formula	space group	system	method	remark	result
Al3Ga2PtSc3	P-62m	-	r2SCAN meta-GGA	-	electronic density of states near the Fermi level (within about 0.2 eV) 0.247 states/eV per atom
Al3Ni2PtCo2	Cmmm	v(Ni)⁰ defect, 32-atom cell	mBEEF	-	electronic density of states near the Fermi level (within about 0.4 eV) 0.751 states/eV per atom
BeZnGe2As4	I-42m	(100) surface, 13.8 Å film	optPBE-vdW	doubtful: it includes the strain energy of another functional's geometry	γ_surf 0.94 J/m^2
ordered BaGa0.5Al0.5	R3m	-	r²SCAN+SOC	-	electronic density of states near the Fermi level (within about 0.4 eV) 0.756 states/eV per atom
BaSr2Ca4	P3m1	(11-20) surface, 4.0 Å film	HSE06 hybrid DFT	doubtful	electronic density of states near the Fermi level (within about 0.2 eV) 1.208 states/eV per atom
FeGa3 (iron trigallide)	P42/mnm	-	PBEsol+DMFT	-	maximum long-time d-shell magnetic moment in the paramagnetic phase 0.038 Bohr magnetons; largest instantaneous d-electron local moment 1.667 Bohr magnetons
Ga3In3P2Sb4	Cm	Sn(In) defect (site 1 of 3), 1 in 9	r²SCAN+SOC	doubtful: it includes the strain energy of another functional's geometry	substitution energy E_sub 0.55 eV
Sc2AgAl2	P4/mbm	neutral Al interstitial, 30-atom cell, from the pure elements	r2SCAN meta-GGA	-	defect formation enthalpy ΔHf -0.30 eV
Ta2VRu5	Pbam	(100) surface, 8.0 Å film	BEEF-vdW	-	work function Φ 4.38 eV
PbK2SeTe	P21/m	-	PET-MAD-S 1.6 (machine-learned potential)	without LO-TO splitting	highest Γ-point phonon frequency 192 cm-1
perovskite GaYO3	Pnma	S(O) defect (4-fold site), 1 in 24	HSE06 hybrid DFT	-	calculated widest DOS gap near the Fermi level EF 4.887 eV; calculated electronic gap between occupied and empty levels 4.887 eV
VCa2O4	-	thin (010)-oriented layer, about 14 Å thick (on the ordered crystal's own axes), with Pb for the outermost Ca	HSE06 hybrid DFT	-	magnetic moment per atom 0.14 μ_B/atom
Fe2Ni5	C2/c	(110) surface, 8.0 Å film	r2SCAN meta-GGA	-	average nearest-neighbor distance 2.400 Å; film thickness measured between the outermost atomic centers 7.387 Å; minimum distance between any two atoms 2.318 Å
ZrRh6Ge4	P-6m2	neutral Rh-on-Ge antisite (9-fold site), 33-atom cell	HSE12s	-	electronic density of states near the Fermi level (within about 0.4 eV) 0.419 states/eV per atom
ZnCa4Sr3	P4/mmm	Ca(Sr)⁰ defect (site 2 of 2), 32-atom cell	BEEF-vdW	-	electronic density of states near the Fermi level (within about 0.4 eV) 1.205 states/eV per atom
ordered PbSe0.25S0.75	Cmmm	-	SevenNet-0 (machine-learned potential)	-	volume 27.8 A^3/atom
Al4CuNi3	Im-3m	v(Cu)⁰ defect, 32-atom cell, from the pure elements	r2SCAN meta-GGA	-	defect formation enthalpy ΔHf 0.42 eV
GeO (germanous oxide)	Pmn21	2D slab, 2 layers	HISS	-	calculated minimum direct band gap 3.571 eV
Pb2PdNd	Cmcm	-	DFT (PBEsol)	doubtful	electronic density of states near the Fermi level (within about 0.4 eV) 1.864 states/eV per atom
Al4CuIr3(110)	P4/mmm	8.4 Å film	HSE06 hybrid DFT	doubtful: it includes the strain energy of another functional's geometry	γ_surf 1.94 J/m^2
Ti	P6/mmm	Re substituting for Ti (11-fold site), 1 in 36	MS1	-	electronic density of states near the Fermi level (within about 0.4 eV) 1.087 states/eV per atom
HgBaKSb(110)	F-43m	11.6 Å film	HSE06 hybrid DFT	-	γ_surf 0.33 J/m^2
Mo3W3Al8	Amm2	-	DFT (PBEsol)	-	volume 15.1 A^3/atom
VNbO5	Pmn21	Mo(Nb) defect, 25% Mo	r2SCAN meta-GGA	-	total magnetization of the cell 1 Bohr magnetons
Ta3WMn2	P4/mmm	(110) surface, 8.7 Å film	DFT-LDA	-	electronic density of states near the Fermi level (within about 0.2 eV) 0.948 states/eV per atom
Mo2WSn2S10	Cm	2D slab, 2 layers	rVV10	-	electron affinity χ 5.70 eV
Bi2Hg(10-10)	P-3m1	7.8 Å film	r2SCAN meta-GGA	-	γ_surf 0.41 J/m^2
AlPt2CaSi(100)	P4/nmm	16.5 Å film	HSE12	-	work function Φ 3.82 eV
RhTi7(100)	Immm	7.7 Å film	vdW-DF3-opt2	-	work function Φ 3.76 eV
UPS	P4/nmm	Cl(S) defect, 1 in 8	DFT (PBEsol)	-	substitution energy E_sub 0.85 eV
Fe2ZrO5	Cmcm	neutral Fe vacancy, 48-atom cell	DD-RSH-CAM	doubtful	calculated widest DOS gap near the Fermi level EF 2.492 eV
Hf3Si2	P4/mbm	Zn(Si) defect, 1 in 12	HISS	-	electronic density of states near the Fermi level (within about 0.4 eV) 0.493 states/eV per atom